Simulation summary

According to PET-OMat-S (machine-learned potential), CoFe3B4 (Pm) (-1% uniaxial strain parallel to [001]) has a ΔE vs. the undeformed cell of 0.703 meV per atom and an applied uniaxial stress (σ > 0 for tension) of -2.778 GPa.
According to PBE+D3(BJ), Mo2WS6 (P3m1) (+2% uniaxial strain parallel to [11-20]) has a lattice parameter a of 3.158 Å, a c-axis length of 17.94 Å, a mass density of 6.015 g/cm^3, an average nearest-neighbor distance of 2.396 Å, a smallest first-neighbour distance of tungsten of 2.401 Å and a largest W–ligand distance in the first coordination shell of 2.418 Å.
At the GGA-PBE level, NbZrF6 (Fm-3m) (-0.5% biaxial strain parallel to (111)) shows a mean density of states in a window of roughly ±0.2 eV centred on E_F of 1.086 states/eV per atom, a ΔE vs. the undeformed cell of 0.082 meV per atom and an average of the two in-plane principal stresses (tension taken as positive) of -0.118 GPa.
At the GGA-PBEsol level, CoWSi4 (P4/mmm) shows a cell volume per atom of 13.9 Å^3/atom.
According to GGA-PBEsol, PtRbCsI6 (F-43m) (-1.6% biaxial strain parallel to (111)) has a cell volume per atom of 38.3 Å^3/atom.
According to GGA-PBE, Rb2Cs2Cl3Br (P4mm) has a cell volume per atom of 35.9 Å^3/atom.
According to rev-vdW-DF2, B2NP (Pmm2) (at 1.5 GPa) has a cell volume per atom of 12.0 Å^3/atom.
Measurements on NiAl (Pm-3m) find a bulk modulus of 166 GPa. At the GGA-PBE level, B2 nickel monoaluminide shows a bulk modulus B of 161 GPa.
At the GGA-PBEsol level, Cu4LiPSb2 (P4/mmm) (at the lattice parameters of LiCu4PAs2) (remark: doubtful) shows a mean density of states in a window of roughly ±0.2 eV centred on E_F of 0.375 states/eV per atom.
At the GGA-PBE level, vacancy-ordered double perovskite cesium tellurium chloride (-1.6% uniaxial strain parallel to [110]) (remark: doubtful) shows a conduction-band effective mass of 0.73 m0.
According to PW91, CuSbF4 (Cmmm) (remark: doubtful: so small a gap may close between the k-points) has a calculated bandgap energy of 0.04 eV.
According to GGA-PBEsol, SnGe3SSe2Te (Pmm2) has a ΔH_f of -0.23 eV atom⁻¹.
At the GGA-PBE level, Nb2TiN3 (C2/m) (-3.6% biaxial (001) strain at constant perpendicular cell length) shows a calculated bandgap energy of 0.00 eV.
At the SevenNet-l3i5 (machine-learned potential) level, ZrNi4In (F-43m) shows a ΔH_f of -0.41 eV atom⁻¹.
At the PET-MAD-S 1.6 (machine-learned potential) level, AlInCu2Se4 (P-3m1) shows a cell volume per atom of 24.0 Å^3/atom.
At the GGA-PBEsol level, SnGe2SiO8 (Imm2) (+3% biaxial strain parallel to (100)) shows a largest Si–ligand distance in the first coordination shell of 1.904 Å and a relative change in the (100) interplanar spacing of -1.228 %.
At the SevenNet-0 (machine-learned potential) level, ThOs2Si2 (I4/mmm) (+3% uniaxial strain along [001], other dimensions held) shows a ΔE vs. the undeformed cell of 10.06 meV per atom and an applied uniaxial stress (σ > 0 for tension) of 5.807 GPa.
At the PET-OMAD-S (machine-learned potential) level, Cu3SiTe (Pmmm) (remark: without LO-TO splitting) shows a top zone-centre optical mode of 350 cm-1.
According to PBE+U, Fe3Nd3GdSi8 (Pmm2) has a ΔH_f of -0.57 eV atom⁻¹.
At the GGA-PBE level, CuAu-ordered Ga0.5Al0.5N (-0.5% biaxial strain parallel to (110)) shows a relative change in the (110) interplanar spacing of 0.512 %.
According to GGA-PBEsol, a sheet of MnBr2 (remark: not the ground state) has a conduction band minimum below the vacuum level of 4.46 eV.
At the HSE level, NbTaMgO6 (P-421m) (+3% biaxial strain parallel to (100)) shows a calculated minimum direct band gap of 3.799 eV.
At the GFN1-xTB (tight binding) level, MoWS2Se2 (Cm) (-0.75% biaxial strain parallel to (100)) (remark: doubtful: it relaxed to a cell whose proportions differ from the given one's by over 8%) shows a harmonic average of the effective mass of holes over crystal directions of 0.928 m0, a ΔE vs. the undeformed cell of 1.226 meV per atom and an average of the two in-plane principal stresses (tension taken as positive) of -1.487 GPa.
At the SCAN level, Co6TaTi (P4/mmm) shows a mean density of states in a window of roughly ±0.2 eV centred on E_F of 0.662 states/eV per atom.